{"compound": "bare Ir(111) slab", "system": "surface Ir atom (bonded to 9 Ir, and to Cl of the adsorbate; level with the adsorbate-free surface's top heavy atom; one of 3 alike) beside the adsorbed product of the step HfCl4 → HfCl3* + Cl*, θ = 0.98 nm⁻²", "method": "r2SCAN on r2SCAN+rVV10 geometries", "remark": "the product may have lower forms", "Bader charge of Ir (ground state) [e]": 0.04, "Bader charge of Ir (with the core hole, counting its charge) [e]": -0.11, "range of the initial-state Ir 4f7/2 shifts over the like atoms (highest less lowest) [eV]": 0.06}
{"compound": "Ir atom inserted into amorphous W36Si14N50", "system": "initially placed in the largest voids and relaxed, averaged over sites", "method": "DFT-r2SCAN", "remark": "a learned potential made the glass", "Bader charge of Ir (at rest) [e]": -0.57, "Bader volume of Ir (at rest) [Å³]": 20.1, "magnetic moment of Ir (at rest) [μB]": 0.0, "distance from Ir to its nearest atom (at rest) [Å]": 2.09}